DFT results

Compound & Symmetry & Method & Result \\
\hline
MgLu3Rh3ZnCu & Pm & PET-OMAD-S (machine-learned potential) & polycrystalline transverse sound velocity 1.841 km/s; elastic Debye temperature θD 236.4 K \\
Ba2Mg2Ga & C2/c & SevenNet-0 (machine-learned potential) & B0 23 GPa \\